| crystal | space group | system | method | remark | result |
|---|---|---|---|---|---|
| gaseous MoFCl2⁻ | - | quintet, anion of: dichlorofluoromolybdenum | ωB97X-D3(BJ) | - | Mo–F separation 1.950 Å; centre-to-ligand Mo–Cl distance 2.413 Å; angle Cl-Mo-Cl 146 deg; min ∠Cl-Mo-F 95 deg; max. bond angle Cl-Mo-F 119 deg |
| alpha-quartz silica | P3_221, No. 154 | (Al_Si–Na_i) defect complex, q = 0, point group C1 | DFT-r2SCAN | - | average distance between the defect Al atom and 4 neighboring O atoms 1.737 Å; net spin magnetic moment 0 μ_B |
| gaseous diisopropylamine (HNiPr2) | - | N atom (bonded to H and 2 C), isolated molecule | HSE06 ΔSCF on r2SCAN+rVV10 geometries | - | N 1s core-electron binding energy (CEBE) relative to vacuum after calibration to a single measured line 404.14 eV; XPS chemical shift of N 1s vs. N bonded to 3 H in NH3(g) -1.38 eV |
| vitreous ZrO2 | - | one He atom, in the ring of 4 Zr and 4 O forming one cell's limiting constriction, whose centre lies 1.54 Å from the nearest atom of the undistorted network, shortest contact 1.93 Å for He···O | r2SCAN+rVV10 | a learned potential made the glass; bonds of the glass change | hop distance over the barrier 6.4 Å; greatest start-to-end displacement of an atom of the glass matrix in the activated hop 0.2 Å; ETS − E(shallower site) for that single hop at coarser settings 1.72 eV; barrier height of that single hop above the lower of its two minima, at coarser numerical settings 2.14 eV |
| indium gallium oxide (amorphous, 1 In per 5 Ga) | - | Ga atom (neighbours O at 1.84, 1.87, 1.90 and 1.98 Å; nearest metal In at 2.96 Å; 4.84 Å from the defect) at an O vacancy holding one H (charge 0; as H on metal; the missing O was bonded to 3 Ga; nearest metals Ga at 1.6 Å, Ga at 1.9 Å, Ga at 2.3 Å, Ga at 3.4 Å and Ga at 3.6 Å) | LAK on r2SCAN geometries | a learned potential made the glass; this form is never the stable one in HSE06 | l = 0 component of the spin population in the atom's PAW augmentation sphere 0.003 electrons; α minus β p-electron population in the atom's PAW sphere 0.003 electrons; d-projected spin population within the atomic PAW sphere 0.005 electrons |
| Sn substituting for Al at the 180° domain wall on (11-20) in wurtzite AlN | - | armchair domain wall, defect charge +1, wall area per defect 107 Å², moving as a flat plane | r2SCAN on r2SCAN+rVV10 geometries | not checked against measurements | activation energy for motion of an equal area of pristine domain wall 2.048 eV |
| copper | Fm-3m, No. 225 | atomic oxygen adsorbed on the (111) surface, stepped (557) surface, no reconstruction, close-packed A steps separated by 12.4 Å terraces, O adsorbed every 7.6 Å along the step in a threefold fcc site formed by 1 edge and 2 terrace Cu atoms | DFT-PBEsol | not checked against measurements; on a coarse k-mesh; may be a saddle | site energy referenced to the most favourable position at the step 0.17 eV |
| Al7GaN8 | Cm, No. 8 | Mg_Ga center, ordered alloy | DFT-r2SCAN | - | net atomic charge of Mg from Bader analysis, defect charge state -1 1.69 e |
| bond-breaking step that turns adsorbed CHNH into adsorbed CNH plus hydrogen adatom on Ni/Si-terminated NiSi(111) | - | - | optB88-vdW//rev-vdW-DF2 | not checked against measurements | reaction energy with each species adsorbed separately 0.40 eV |
| amorphous Al2O3 with 7.2×10¹⁴ OH/cm² | - | reaction O-H* + Ta(NMe2)5 → O-Ta(NMe2)4* + HNMe2 (Ta(NMe2)5 = pentakis(dimethylamido)tantalum), 1.11 nm² surface unit cell, gas-phase pressure of 10 Pa | transition-state theory on rev-vdW-DF2//r2SCAN+rVV10 | not checked against measurements; one patch of a glass that a learned potential made; other bonds change too; the slab has a lower form | Ea for desorption of the gaseous product (Arrhenius, 250 °C) 0.66 eV; log10(k_des/s⁻¹) of the gaseous product at 250 °C 11.9 |
| Al3Ni2 | P-3m1, No. 164 | hydrogen hopping between interstitial positions, slowest diffusion direction, almost isotropic, tunneling neglected | PBEsol + harmonic transition-state theory on rescaled r2SCAN geometries and vibrations | not checked against measurements | log₁₀[D(100 °C)/(m² s⁻¹)] -14.5; log₁₀[D(400 °C)/(m² s⁻¹)] -10.7; log₁₀[D(800 °C)/(m² s⁻¹)] -9.0; apparent activation energy of the diffusion coefficient at 400 °C 0.61 eV; log10 D0 (D0 in m²/s, T = 400 °C) -6.1 |
| gas-phase dissociative ionization e⁻ + TaO(OMe) → TaO⁺ + OCH3 + 2 e⁻ | - | - | CCSD(T)//ωB97X-D3(BJ) | not checked against measurements | thermochemical threshold Eth(0 K) 12.65 eV |
| indium gallium oxide (amorphous, 3 In per 1 Ga) | - | O atom (bonded to 2 In and 1 Ga at 1.83 to 2.17 Å) (the higher in coupling of 2 such), quenched sample no. 2, free of defects | HSE06 on r2SCAN geometries | such values missed their lab check; a learned potential made the glass | ¹⁷O NMR quadrupolar coupling parameter C_Q 5.80 MHz |
| added hydrogen atom in amorphous Ti35Si22N43 | - | average over structural realizations, fractional occupancy 0.5 at the lowest-energy site, at equilibrium in an ideal H2 atmosphere | RPBE on rescaled r2SCAN geometries | not checked against measurements; a learned potential made the glass | decimal logarithm of the gas-phase pressure in bar at 25 °C 1.5; decimal logarithm of the gas-phase pressure in bar at 100 °C 2.6; decimal logarithm of the gas-phase pressure in bar at 400 °C 4.5 |
| bare Si(100), with buckled dimers (p(2×2)) | - | Si atom (in C3H9Si; bonded to 3 C, and to Si of the surface) of reacted SiMe3F (split into C3H9Si (on Si) and F (on Si)), coverage 0.85 per nm² | PBEsol ΔSCF on r2SCAN+rVV10 geometries | not checked against measurements; other products may be lower | core-level Si 2p3/2 binding-energy shift (relative to Si bonded to F and 3 C in gaseous SiMe3F) -2.20 eV |
| SiH2CH3 adsorbed on the silicon-terminated (112) face of tetragonal MoSi2 already covered with 14.5 fluorine atoms per square nanometer | - | lateral cell area: 1.24 nm² | RPBE//rev-vdW-DF2 | the same calculation in rev-vdW-DF2 missed its lab check on clean surfaces; the surface itself rearranges; the layer has a lower arrangement that the search missed; may include a further rebuilding of the surface | energy of formation from CH4(g), SiH4(g) and H2(g) 1.29 eV; change in adsorption energy relative to the clean surface (positive = weaker binding) 1.45 eV |